Formula  Space group  Method  net spin moment [μB/atom]
InBi3S6  R3m, no. 160  r2SCAN  0.00